First-principles data

formula  space group  case  functional  remark  result
CoSi2  Fm-3m  random substitution of cobalt by platinum, Co-site fraction 9%, overall site fraction 2.9/100  r2SCAN on PBEsol geometries  -  rough share of the projected density of states at the Fermi level (on Co) 73 %; rough share of the projected density of states at the Fermi level (on Si) 22 %; rough share of the projected density of states at the Fermi level (on Pt) 4 %
amorphous Ti45Al30O25 (a-Ti45Al30O25)  -  liquid-quenched  r2SCAN on PBEsol geometries  a learned potential made the glass  rough share of the projected density of states at the Fermi level (on Ti) 92 %; rough share of the projected density of states at the Fermi level (on Al) 4 %; rough share of the projected density of states at the Fermi level (on O) 4 %
Al  Fm-3m  random substitution of aluminum by silver, N_defects/N_sites = 2.9/100  r2SCAN on PBEsol geometries  -  rough share of the projected density of states at the Fermi level (on Al) 93 %; rough share of the projected density of states at the Fermi level (on Ag) 7 %
amorphous Ru36Ta54N10 (a-Ru36Ta54N10)  -  liquid-quenched  r2SCAN on PBEsol geometries  a learned potential made the glass  rough share of the projected density of states at the Fermi level (on Ru) 43 %; rough share of the projected density of states at the Fermi level (on Ta) 56 %; rough share of the projected density of states at the Fermi level (on N) 1 %
NiAl  Pm-3m  random substitution of aluminum by silver, Al-site fraction 6%, overall site fraction 2.8/100  r2SCAN on PBEsol geometries  -  rough share of the projected density of states at the Fermi level (on Ni) 91 %; rough share of the projected density of states at the Fermi level (on Al) 8 %; rough share of the projected density of states at the Fermi level (on Ag) 2 %